Computed values

Task: estimate the r²SCAN result for CmRhIr [Imma, #74].
Answer: Cm local moment mCm 6.88 μ_B, local magnetic moment on Rh -0.08 μ_B and local magnetic moment on Ir -0.11 μ_B

Task: estimate the r²SCAN result for BaAg2Sn [R-3m, #166].
Answer: elastic stiffness C11 93.1 GPa, elastic stiffness C12 37.0 GPa, elastic stiffness C13 19.2 GPa, elastic stiffness C33 57.5 GPa, elastic stiffness C44 14.1 GPa and elastic stiffness C14 3.3 GPa